the gas-phase dissociation GaFI2 → GaI2 + F by B2GP-PLYP-D3(BJ)//ωB97X-D3(BJ) (remark: not checked against measurements) -> ΔE_diss(0 K) 5.03 eV
gaseous isopropoxodimethylaluminium dimer ([AlMe2(OiPr)]2), C atom (bonded to 3 H and C; one of 4 alike), isolated molecule by r2SCAN ΔSCF on r2SCAN+rVV10 geometries (remark: its lab check passed, but lacked some of these elements) -> C 1s ionization potential (IP, relative to vacuum, aligned to one experimental line) 290.68 eV, ΔE_B(C 1s) relative to C bound to 4 H in CH4(g) -0.16 eV, C 1s binding-energy shift excluding final-state relaxation, relative to C coordinated to 4 H in gaseous CH4 0.61 eV, C 1s core-level shift minus its initial-state part, relative to C bonded to 4 H in gas-phase CH4 -0.77 eV